Compound; Space group; Case; Method; Result
Fe₉NiSn₂; Cmmm; -; MACE-MPA-0 (machine-learned potential); lowest q = 0 optical phonon frequency ν_opt (minus sign if imaginary) 58.78 1/cm
CaZrO3; I4/mcm; -; MACE-MPA-0+D3(BJ) (machine-learned potential); lowest q = 0 optical phonon frequency ν_opt (minus sign if imaginary) -175.3 1/cm
Mg₃O₄Zn; Pm3̄m; -; DFT (LDA); "lowest q = 0 optical phonon frequency ν_opt (minus sign if imaginary) 187.2 1/cm; mean electronic dielectric constant ε∞ 3.700"
Ga₄SSeTe₂; P3m1; -; DFT (LDA); lowest q = 0 optical phonon frequency ν_opt (minus sign if imaginary) 11.80 1/cm
BaCaZn2Ge2; P-6m2; -; MACE-MPA-0 (machine-learned potential); lowest q = 0 optical phonon frequency ν_opt (minus sign if imaginary) 63.48 1/cm
Cd₂ClP; P3m1; -; PET-MAD-S 1.6 (machine-learned potential); lowest q = 0 optical phonon frequency ν_opt (minus sign if imaginary) 36.84 1/cm
AgCo₂Ti; P6̄m2; -; EAM (force field); lowest q = 0 optical phonon frequency ν_opt (minus sign if imaginary) 76.23 1/cm
gallium(III) nitride; -; -; DFT-PBE; lowest q = 0 optical phonon frequency ν_opt (minus sign if imaginary) 136.5 1/cm
Cr₂MgO₈Zn; P2; -; PET-OMat-S (machine-learned potential); lowest q = 0 optical phonon frequency ν_opt (minus sign if imaginary) 20.77 1/cm
CaSrSn2Se6; P4/mmm; -; SevenNet-l3i5 (machine-learned potential); lowest q = 0 optical phonon frequency ν_opt (minus sign if imaginary) -125.3 1/cm
trigonal elemental selenium; -; uniaxial strain ε = -4.5% along [11̄00]; PET-OMAD-S+D3(BJ) (machine-learned potential); lowest q = 0 optical phonon frequency ν_opt (minus sign if imaginary) 135.0 1/cm
Ge₂Si₂TaW; P4mm; -; MACE-MPA-0 (machine-learned potential); lowest q = 0 optical phonon frequency ν_opt (minus sign if imaginary) 93.17 1/cm